Simulation summary

Hf₂ZrO (No. 9) by r²SCAN => crystal density 11.06 g cm⁻³, formation energy with respect to competing phases 6 meV/atom, cohesion energy 6.79 eV atom⁻¹, electronic DOS g(E_F) 0.27 per eV per atom
Mg₅Ag₂ (No. 72) by r²SCAN => imaginary part of the interband dielectric function averaged over 800–2500 nm 35.2, volume-normalized absorption cross-section of a small spherical particle in water, averaged over λ = 700–1350 nm 2.3 μm² per μm³, volume-normalized absorption cross-section of a small spherical particle in water, averaged over λ = 400–700 nm 10.2 μm² per μm³
MgCdTe2 (P-4m2) by r²SCAN+rVV10 => static dielectric constant κ 8.7
Na2MnTeO6 (R3) by r²SCAN+U (remark: the magnetic order is undecided) => maximum local moment m_max 2.64 μB, saturation magnetic polarisation J_s 0.29 T, energy of the lowest non-ferromagnetic order relative to the ferromagnetic state 0.0 meV per magnetic atom
Ba₃Ti₃O₆(BO₃)₂ (No. 157) by r²SCAN => magnetization M 0.00 μB per atom
Mg₂Cd₂TeSe₃ (No. 5) by r²SCAN => electronic contribution to the dielectric constant from r2SCAN 5.42
FeCo₄Ni₇ (No. 123) by r²SCAN => formation energy from the elements -0.04 eV atom⁻¹
Mn₃In₂Cl₈ (No. 12), (31-1) face by r²SCAN => surface energy per unit area 0.14 J/m²
Ba2Pd3 (Cmce), (011) surface by r²SCAN => surface energy per unit area 0.73 J/m²
Zr₂SbO₂ (No. 139) by the Boltzmann equation for a metal (on r²SCAN's electron-phonon coupling, with PBEsol's spin-orbit correction) => electron λ_mfp (300 K, r2SCAN, any SOC correction applied) 6.4 nm, phonon-limited electrical resistivity at 300 K (r2SCAN, including any spin-orbit correction) 43.68 μΩ cm, electrical resistivity of a square nanowire 8 nm wide at 300 K (r2SCAN, with any SOC correction) 50.1 μΩ cm, Drude momentum relaxation time of electrons at 300 K in r2SCAN, with any spin-orbit coupling correction included 13.4 fs, resistivity anisotropy ρ_max/ρ_min 3.68, phonon-limited electrical resistivity at 300 K in the lowest-resistivity direction 33.08 μΩ cm
Cd2Si2AsP3 (C2), (001) surface by r²SCAN => surface energy per unit area 0.85 J/m²
PrAgAl2 (R-3m), (02-21) surface by r²SCAN => work function φ 3.49 eV